With r2SCAN+rVV10, we obtain for palladium hydride in F-43m, No. 216 an enthalpy of formation of -0.1 eV atom⁻¹. With r2SCAN, we obtain for OsNbO4 in P2_1/c, No. 14 an enthalpy of formation of -2.0 eV atom⁻¹. With r2SCAN, we obtain for Ba3HfSe5 in Pnma, No. 62 an enthalpy of formation of -2.1 eV atom⁻¹. With r2SCAN+U, we obtain for CuCoScF7 in P21/c an enthalpy of formation of -2.9 eV atom⁻¹.